formula; symmetry; case; theory; remark; VBM depth below vacuum [eV]; lab value
SrGeSe3; C2/m; (001) slab, 9.4 Å film; DFT (PBEsol); -; 5.08; -
cadmium telluride; Pbca; (010) slab, 9.2 Å film; HLE17; -; 6.74; CdTe (F-43m): ionisation energy = 5.8 eV
FrCuO; Cmcm; (100) slab, 6.1 Å film; DFT (PBEsol); -; 2.01; -
silver aluminum telluride; -; film, in (010) orientation,, about 9 Å thick ({110} on the underlying cubic axes), with Se for the outermost Te; hybrid DFT (HSE06); -; 6.00; -
BaCaCdPAs; Cmc21; (100) surface, 8.7 Å film; HSE12s; -; 3.94; -
chalcopyrite silver gallium sulfide; I-42d; (110) slab, 8.0 Å film; DFT (PBEsol); -; 5.96; -
WMo2Se3Te3; -; neutral antisite Te on the Se sublattice (next to 3 Mo) in a sheet, 27-atom cell; mTASK; doubtful; 4.67; -
PtTeSe4; P-1; sheet, 3 layers; rVV10; -; 5.16; -
MgBi2O4; C2/m; (010) slab, 6.7 Å film; PBEsol+D3(BJ); -; 5.43; -
Sr2ZnNAs; P2_1/m; (100) slab, 19.5 Å film; DFT (r2SCAN); -; 2.24; -
Cu2SnCl6; -; sheet; DFT (r2SCAN); -; 6.03; -
HMnCl3; -; Cu-for-Mn substitution in a sheet, 1 in 6; DFT (r2SCAN); "not the ground state; doubtful"; 6.44; -